α-quartz SiO2 (No. 154), S–Ga complex (S_O–Ga_Si), charge +2, spin 1/2, about C1 symmetry, nucleus: S with 1 O at 1.58 Å and 1 Si at 2.35 Å, part of the defect and with the most spin | HSE06 hybrid DFT (remark: the sign means little, as η is near 1) | ³³S quadrupolar coupling constant C_Q: -36.0 MHz | asymmetry parameter η: 0.96